Simulation summary

cubic Laves phase YRh₂(100)/tetragonal WO₃(001) by r2SCAN+rVV10 -> shortest distance across 2.16 Å, interface dipole -2.84 eV